Calculated properties

| formula | space group | system | theory | mean electron effective mass [electron masses] |
|---|---|---|---|---|
| Ga5AlP6 | P3m1, no. 156 | uniaxial [1-100] strain of +1% | GLLB-SC | 0.19 |